{"compound": "single oxygen vacancy near the interface between (100)-oriented orthorhombic HfO₂ and the amorphous SiO₂ beneath it", "system": "a-SiO₂ side, 4.4 Å from interface 1, site with 2 Si nearest neighbors", "method": "TASK", "remark": "one site in one model; a metastable level in HSE06; not converged with the cell's size; the same calculation in HSE06 missed its lab check", "Fermi energy, from the orthorhombic HfO₂ VBM, at which charge states +2 and +1 are equally stable [eV]": 3.77}